ordered Hf0.75Ti0.25C [R-3m, No. 166] was studied in LDA, where its cell parameter a equals 3.191 Å, its unit-cell edge length c equals 31.14 Å, its mass density equals 11.45 g/cc, its mean nearest-neighbor separation equals 2.245 Å and its minimum nearest-neighbour distance equals 2.199 Å.
A sheet of Zn2PBr [P3m1] (1 layer) was studied in PBEsol+D3(BJ), where its E_form equals -0.15 eV per atom.